DFT results

[r2SCAN+rVV10//rev-vdW-DF2] adsorbed CH3CH2OH → adsorbed CH3CHOH + adsorbed H on Rh(111) bearing 2.5 Me-amd ligands per nm², 1.57 nm² cell, Me-amd: N,N'-dimethylacetamidinate (remark: not checked against measurements; the slab's lower magnetic state isn't used): reaction energy (each species adsorbed separately) = -0.20 eV
[rev-vdW-DF2] elementary step cyclo[C(CH3)CH(O)CHCHCH]* → cyclo[C(CH3)CH(O)CHCCH]* + H* on the Ir(100) surface (remark: not checked against measurements): reaction energy (each species adsorbed separately) = 0.26 eV